{"formula": "monoclinic ZnMnIn₄S₈", "sg": "Cm", "xc": "r²SCAN+rVV10", "layer strain when freed [%]": -0.2, "layer spacing in the crystal [Å]": 12.45, "shortest contact between layers [Å]": 3.64}
{"formula": "trigonal AsTeCl", "sg": "P3m1", "xc": "r²SCAN+rVV10", "layer strain when freed [%]": 0.0, "layer spacing in the crystal [Å]": 6.11, "shortest contact between layers [Å]": 3.64}
{"formula": "trigonal InGaSeS", "sg": "P3m1", "xc": "r²SCAN+rVV10", "layer strain when freed [%]": -0.2, "layer spacing in the crystal [Å]": 8.11, "shortest contact between layers [Å]": 3.83}
{"formula": "monoclinic CoPd₂Te₆", "sg": "C2/m", "xc": "r²SCAN+rVV10", "layer strain when freed [%]": -4.1, "layer spacing in the crystal [Å]": 5.25, "shortest contact between layers [Å]": 3.37}
{"formula": "trigonal Zr(HPO₃)₂", "sg": "P3̄", "xc": "r²SCAN+rVV10", "layer strain when freed [%]": -1.9, "layer spacing in the crystal [Å]": 5.30, "shortest contact between layers [Å]": 2.76}
{"formula": "rhombohedral Ba₂PtAl", "sg": "R3m", "xc": "r²SCAN+rVV10", "layer strain when freed [%]": 1.9, "layer spacing in the crystal [Å]": 8.77, "shortest contact between layers [Å]": 4.95}
{"formula": "tetragonal ScBi₂", "sg": "I4/mmm", "xc": "r²SCAN+rVV10", "layer strain when freed [%]": 0.4, "layer spacing in the crystal [Å]": 5.52, "shortest contact between layers [Å]": 3.68}
{"formula": "rhombohedral Ba₈Rh₃Pd", "sg": "R3̄m", "xc": "r²SCAN+rVV10", "layer strain when freed [%]": -0.7, "layer spacing in the crystal [Å]": 7.02, "shortest contact between layers [Å]": 4.59}
{"formula": "Nb3TeCl7", "sg": "P-3m1", "xc": "r²SCAN+rVV10", "layer strain when freed [%]": 0.0, "layer spacing in the crystal [Å]": 6.32, "shortest contact between layers [Å]": 3.54}
{"formula": "rhombohedral MoSe₂", "sg": "R3m", "xc": "r²SCAN+rVV10", "layer strain when freed [%]": 0.0, "layer spacing in the crystal [Å]": 6.53, "shortest contact between layers [Å]": 3.75}
{"formula": "triclinic BaTa₄S₈", "sg": "P1̄", "xc": "r²SCAN+rVV10", "layer strain when freed [%]": 0.0, "layer spacing in the crystal [Å]": 13.77, "shortest contact between layers [Å]": 3.50}
{"formula": "tetragonal Nb₃S₂", "sg": "I4/mmm", "xc": "r²SCAN+rVV10", "layer strain when freed [%]": -0.2, "layer spacing in the crystal [Å]": 7.72, "shortest contact between layers [Å]": 3.43}